1. the aqueous cleavage of the Ge-Ge bond of Ge(GeH3)2(OH)-GeH3 (a cluster model of germanium) by water, 3 further explicit waters, in pure water, an alternative to the lowest path found, direct path with no adduct: ωB97M-V/SMD//B3LYP-D4 (remark: this method missed its lab check; the vibrations don't confirm a saddle; ωB97M-V's barriers for Ge and SiGe are far above those from measured etch rates) Δ‡G at 25 °C (greatest increase from the reactants or any preceding local minimum) 146.3 kJ mol⁻¹
2. aqueous cleavage of the Si-O bond of Si(CH(CH3)2)(OH)2-OSiH3 (a cluster model of a low-k film or a silane's monolayer) by F⁻, 3 additional explicit water molecules, 1 M etchant, associative mechanism: LC-ωPBE-D3(BJ)/SMD//B3LYP-D4 (remark: this method missed its lab check) Δ‡G at 25 °C (greatest increase from the reactants or any preceding local minimum) 82.8 kJ mol⁻¹, log10(k_Eyring/s⁻¹) per bond at 25 °C with 1 mol/L etchant -1.7
3. HF-induced Si–C bond scission in Si(CH3)2(OH)–CH3 (low-k OSG cluster model) in water, microsolvated by 3 extra waters, 1 mol/L etchant, direct reaction without forming an adduct, not the most favorable path found: r²SCAN-D4/SMD//B3LYP-D4 (remark: this method missed its lab check) Δ‡G at 25 °C (greatest increase from the reactants or any preceding local minimum) 167.9 kJ mol⁻¹
4. aqueous reaction SiH(OH)2-NHSiH3 + HF2⁻ (Si–N scission, SiN_x cluster model), 3 additional explicit water molecules, 1 M etchant, associative mechanism: r²SCAN-D4/SMD//B3LYP-D4 (remark: this method missed its lab check; ωB97M-V's Si-N barriers are far below those from measured etch rates) Δ‡G at 25 °C (greatest increase from the reactants or any preceding local minimum) 39.7 kJ mol⁻¹, log10(k_Eyring/s⁻¹) per bond at 25 °C with 1 mol/L etchant 5.8
5. aqueous reaction Si(NHSiH3)2(OH)-NHSiH3 + H2PO4⁻ (Si–N scission, SiN_x cluster model), 3 additional explicit water molecules, 1 M etchant, associative mechanism: ωB97M-V/C-PCM//B3LYP-D4 (remark: this method missed its lab check; ωB97M-V's Si-N barriers are far below those from measured etch rates) Δ‡G at 25 °C (greatest increase from the reactants or any preceding local minimum) 55.2 kJ mol⁻¹, log10(k_Eyring/s⁻¹) per bond at 25 °C with 1 mol/L etchant 3.1
6. Si–O bond-breaking reaction in the etching of SiO2 by aqueous OH⁻ with N(CH3)4⁺, modeled by the SiF3-OSiH3 cluster, microsolvated by 3 additional H2O, c(preassociated etchant) = 1 mol/L, competing associative path, not the lowest path found: ωB97M-V/C-PCM//B3LYP-D4 (remark: this method missed its lab check; rough, as a constrained structure stands in for a saddle) Δ‡G at 25 °C (greatest increase from the reactants or any preceding local minimum) 80.7 kJ mol⁻¹
7. the aqueous cleavage of the Si-O bond of Si(OSiH3)F2-OSiH3 (a cluster model of SiO2) by HO2⁻ (keeping its O-O bond), 3 further explicit waters, etchant at 1 mol/L, associative path: LC-ωPBE-D3(BJ)/SMD//B3LYP-D4 (remark: this method missed its lab check) overall free-energy barrier ΔG‡ (25 °C, largest climb from the reactants or any earlier minimum, even an off-pathway one) 65.4 kJ mol⁻¹, log10(k_Eyring/s⁻¹) per bond at 25 °C with 1 mol/L etchant 1.3
8. wet-etch step in which HF in water breaks the Ga-P bond of the GaP cluster model Ga(OH)2(H2O)-PH2, 6 additional explicit waters, etchant concentration 1 mol L⁻¹, via initial coordination of the entering ligand to the metal, not the lowest route located: ωB97M-V/SMD//B3LYP-D4 (remark: this method missed its lab check; the metal has fewer neighbors than in many solids, so may react far more easily than its film; the metal may hold too few waters; ωB97M-V's barriers on metals are below measured ones) Δ‡G at 25 °C (greatest increase from the reactants or any preceding local minimum) 75.8 kJ mol⁻¹